Computed values

Q: What does r2SCAN give for rhombohedral CuAg3Se2 [No. 155]?
A: The E_form is -0.11 eV per atom.

Task: estimate the r²SCAN+rVV10 result for trigonal Ag2YbLiP2 [No. 164].
Answer: E_form -0.66 eV per atom

Q: What does PET-OMat-S (machine-learned potential) give for rhombohedral Ni2RuGe4 [No. 166]?
A: The E_form is -0.16 eV per atom.

Q: What does PET-OMat-S (machine-learned potential) give for triclinic TiCaK2Se4 [No. 1]?
A: The E_form is -1.37 eV per atom.